{"formula": "hydrogen-occupied oxygen vacancy (one H) in a-In-Ga-Zn-O, metal atomic ratio In:Ga:Zn = 2:1:3", "case": "19 sites able to capture electrons sampled, E_F − E_CBM = 0", "xc": "r²SCAN", "remark": "a learned potential made the glass; not checked against measurements", "site fraction with stable q = +1 [%]": 100}
{"formula": "H interstitial in amorphous In-Ga-Zn-O (In:Ga:Zn = 5:1:3)", "case": "24 sites able to capture electrons sampled, E_F − E_CBM = 0", "xc": "HISS", "remark": "a learned potential made the glass", "site fraction with stable q = +1 [%]": 100}